Simulation summary

1. bare TiN(100), B atom (in B2H5; bonded to 4 H and B) of the adsorbed product of the step B2H6 → H* + B2H5* (B2H6 dissociates at its B-H bond), coverage 0.86 per nm²: r²SCAN+rVV10 (remark: the product may have lower forms) smallest bond length d(B–H) 1.19 Å, longest B–H bond 1.33 Å, r(B-B) 1.75 Å, height above the topmost non-hydrogen atom of the adsorbate-free surface 3.8 Å